DFT results

scandium indium nitride Sc₅InN₆ in C2/m, no. 12, (100) surface plane, thickness t = 4.8 Å | PBEsol | surface formation energy: 3.16 J/m^2
tin silicide SnSi₃ in P1, no. 1, phosphorus on the silicon site (site 9 of 9), 1-in-18 replacement | PBE | density of states within about 0.4 eV of the Fermi energy: 0.182 states/eV per atom
lithium carbide LiC₆ in P6/mmm, no. 191, (10-10) surface plane, thickness t = 11.2 Å | PBE+D3 (remark: doubtful: it includes the strain energy of another functional's geometry) | surface formation energy: 4.06 J/m^2
Mg₃SSeTe in Imm2, no. 44 | PBEsol | volume: 27.0 Å³ per atom
Sn₂S₃Se in Pmc2₁, no. 26, two-dimensional (2D) nanosheet, layer number N = 1 | rSCAN (remark: doubtful) | CBM depth below vacuum: 5.23 eV
BiSbSeTe₂ in P2/m, no. 10, two-dimensional (2D) nanosheet, 2 layers thick | PET-OMAD-S+D3(BJ) (machine-learned potential) | cleavage energy E_cl: 0.70 J/m^2
magnesium cadmium oxide MgCd₃O₄ in Amm2, no. 38, silver on the magnesium site, 1-in-4 replacement | HSE06@PBE | calculated maximum gap around the Fermi energy: 1.207 eV | calculated energy of the lowest unoccupied state relative to the highest occupied state: 1.207 eV | total spin magnetic moment of the cell: 0.994 Bohr magnetons | largest local spin magnetic moment μ_spin: 0.297 Bohr magnetons
tungsten molybdenum selenide W₃MoSe₈ in Imm2, no. 44, neutral selenium vacancy defect (site 2 of 4), 24-atom supercell, referenced to the pure elements | r²SCAN (remark: doubtful: it includes the strain energy of another functional's geometry) | defect formation energy: 3.38 eV
cadmium zinc sulfide CdZnS₂ in P3m1, no. 156, (11-20) surface plane, thickness t = 5.9 Å | PBE | surface formation energy: 0.32 J/m^2
ilmenite NaNbO₃(10-11), thickness t = 8.9 Å | r²SCAN (remark: doubtful: it includes the strain energy of another functional's geometry) | surface formation energy: 0.73 J/m^2
Ni-Al compound Ni₃Al₅ in P4/mmm, no. 123, neutral hydrogen interstitial, simulation box of 32 atoms | PBEsol | maximum change in position of a host atom: 0.301 angstrom
hafnium zirconium selenide HfZrSe₄ in R-3m, no. 166, neutral selenium vacancy defect (next to 3 Hf, 3 Se and 1 Zr), 24-atom supercell, referenced to the pure elements | r²SCAN | defect formation energy: -0.22 eV